Calculated properties

We ran DFT (r2SCAN) on orthorhombic Ti3SiC (Cmcm) and found that its mean atomic volume is 14 Å³/atom.